First-principles data

formula; symmetry; case; functional; remark; result
olivine-type NaGdGeO4; -; -; DFT (r2SCAN); -; "highest lattice vibrational frequency 844 cm-1; maximum ωLO(Γ) 844 cm-1; phonon band center 337 cm-1; Debye characteristic temperature from the first moment of the phonon spectrum 646 K; width of the widest forbidden frequency range between phonon bands 111 cm-1; E_ZPE 62.6 meV per atom"
Li3AuO3; No. 136; positive charge carriers (holes); HSE06 + spin-orbit coupling; -; "S at carrier concentration 1e+18 cm⁻³ and T = 600 K 719 uV/K; S at carrier concentration 1e+19 cm⁻³ and T = 600 K 521 uV/K; S at carrier concentration 1e+20 cm⁻³ and T = 600 K 324 uV/K; S at carrier concentration 1e+21 cm⁻³ and T = 600 K 135 uV/K"
Ca(HSeO3)2·H2O; P-1; electrons; HSE06 + spin-orbit coupling; -; "S at carrier concentration 1e+18 cm⁻³ and T = 300 K -592 uV/K; S at carrier concentration 1e+19 cm⁻³ and T = 300 K -394 uV/K; S at carrier concentration 1e+20 cm⁻³ and T = 300 K -200 uV/K; S at carrier concentration 1e+21 cm⁻³ and T = 300 K -56 uV/K"
Pt2Si; I4/mmm; -; PBEsol + spin-orbit coupling; -; "unscreened plasma frequency 6.7 eV; Fermi-surface rms of the electron group velocity 0.99 ×10⁶ m/s; ħω_ln 12 meV; ħω̄_2 20 meV; λ⟨ω²⟩ 110 meV²; phonon energy at which the cumulative electron-phonon coupling λ(ω) reaches half its total 9.8 meV"
LiGeNbO5; No. 62; -; DFT (r2SCAN); -; computed band gap 4.12 eV
AgIn5Te8; No. 111; negative charge carriers (e⁻); r2SCAN + spin-orbit coupling; The undoped crystal's own electrons and holes change the coefficient by 10 μV/K or more up to 10¹⁸ per cm³ at 900 K, and the second set's often at heavier doping and lower temperature too. Those values hang on the gap, and on giving electrons and holes the same relaxation time. r2SCAN usually makes a gap too narrow. HSE06 gives these bands a gap of 0.90 eV; "maximum PF/τ at 300 K with a Seebeck coefficient of at least 100 μV/K in magnitude 2.9 ×10¹⁰ W/(m K² s); maximum PF/τ at 600 K with a Seebeck coefficient of at least 100 μV/K in magnitude 22 ×10¹⁰ W/(m K² s)"
CaGa2; P63/mmc; holes; r2SCAN + spin-orbit coupling; The undoped crystal's own electrons and holes change the coefficient by 10 μV/K or more up to 10²⁰ per cm³ at 300 K, up to 10²⁰ at 600 K and up to 10²¹ at 900 K, and the second set's often at heavier doping and lower temperature too. Those values, of which some even have their sign reversed, hang on the overlap, and on giving electrons and holes the same relaxation time. r2SCAN can close a real gap. HSE06 gives these bands no gap; "S at carrier concentration 1e+18 cm⁻³ and T = 600 K -26 uV/K; S at carrier concentration 1e+19 cm⁻³ and T = 600 K -26 uV/K; S at carrier concentration 1e+20 cm⁻³ and T = 600 K -22 uV/K; S at carrier concentration 1e+21 cm⁻³ and T = 600 K 23 uV/K"
La2MgNiO6; No. 148; calculated at 300 K; r2SCAN+U; -; "frequency at 50% cumulative lattice thermal conductivity 95 cm-1; frequency at 90% cumulative lattice thermal conductivity 385 cm-1"